When AgIn (Cmmm) is calculated with PBE, the calculated electronic band gap is 0.0 eV.
When Al5PAs2Sb2 (Imm2) is calculated with PBE, the formation energy per atom is -0.4 eV/atom.
When MgPbO3 (Pnma) (at 5 GPa) is calculated with HSE06@PBE, the calculated minimum direct band gap is 1.811 eV.
When Sc2InN3 (C2/m) ((001) biaxial strain, ε∥ = -2.4%, ε⊥ = 0) is calculated with LDA, the nearest-neighbor distance averaged over all atoms is 2.171 angstrom, the distance from nitrogen to the closest atom in its first coordination shell is 2.152 angstrom and the maximum first-shell bond length around nitrogen is 2.345 angstrom.
We ran PET-OMAD-S (machine-learned potential) on Mg (Fm-3m) and found that its compression modulus is 41 GPa. In the lab, Mg (P63/mmc) shows a bulk modulus of 35.6 GPa (polycrystal).
When ScSbSeTe2 (P21/m) is calculated with LDA, the calculated electronic band gap is 0.6 eV.
We ran PBE on CuTaO3 (R-3c) and found that its density ρ is 8.597 g/cm³, its nearest-neighbor distance averaged over all atoms is 2.014 angstrom, its a-axis length is 5.229 angstrom, its unit cell dimension c is 14.32 angstrom and its mean Cu-site bond distance (CN = 6) is 2.450 angstrom.
When calcium magnesium nitride (P-3m1) is calculated with PBE (remark: without LO-TO splitting), the top zone-centre optical mode is 484 cm-1.
When a two-dimensional crystal of HfSSe is calculated with HSE06, the calculated electronic band gap is 1.4 eV.
When Li4AgBr5 (R-3m) is calculated with PBE, the mean atomic volume is 22 Å³/atom.
We ran r2SCAN on TaW2MoS8 (Pmm2) and found that its calculated electronic band gap is 0.0 eV.
We ran r2SCAN on a two-dimensional crystal of SnSTe and found that its nearest-neighbor distance averaged over all atoms is 2.732 angstrom, its distance between the outermost atomic planes is 3.221 angstrom, its a-axis length is 3.897 angstrom and its mean Sn-site bond distance (CN = 3) is 2.651 angstrom.
When In5P3Sb2 (Cm) ((001) biaxial strain, ε∥ = +3.6%, ε⊥ = 0) is calculated with r2SCAN+rVV10, the calculated electronic band gap is 0.0 eV.
We ran PBEsol on CuTa (Pm-3m) (remark: without LO-TO splitting) and found that its top zone-centre optical mode is 150 cm-1.
We ran SevenNet-0 (machine-learned potential) on Fe3Si (Fm-3m) and found that its lowest optical phonon frequency at Γ (imaginary shown as negative) is 179.7 cm-1.
When MgZn3O4 (I-42m) (ε_biax = -1.5% in the (001) plane) is calculated with PBE, the lowest optical phonon frequency at Γ (imaginary shown as negative) is 130.9 cm-1.